YMgTl [P-62m], (11-21) surface, ending in MgTl over Y by r²SCAN => work function 3.8 eV